DFT results

formula; space group; case; method; result
Fe5Si7; I4mm, tetragonal; (001) plane strained biaxially by -1%; PBEsol; "length of lattice vector a 7.294 Å; cell parameter along the c axis 5.532 Å; density 5.369 g/cm³; mean nearest-neighbour distance 2.265 Å; shortest Fe nearest-neighbour distance 2.168 Å; longest Fe–neighbour distance in the first coordination sphere 2.481 Å"
C10H14MgN4O8; P-1, triclinic; (001) plane strained biaxially by -0.75%; CAM-B3LYP; computed lowest direct bandgap 8.075 eV
CuIn2MnS4; Pmm2, orthorhombic; -; r2SCAN; "electronic density of states near the Fermi level (within about 0.4 eV) 0.361 states/eV per atom; spin polarization P close to the Fermi level -56.18 %; maximum site-projected spin moment 4.109 μB"
Au6Bi3SbSn2; Amm2, orthorhombic; -0.8% [001] uniaxial strain; PBEsol; "electronic density of states near the Fermi level (within about 0.4 eV) 0.444 states/eV per atom; strain-induced change in total energy 0.799 meV per atom; uniaxial tensile stress (negative in compression) -1.393 GPa"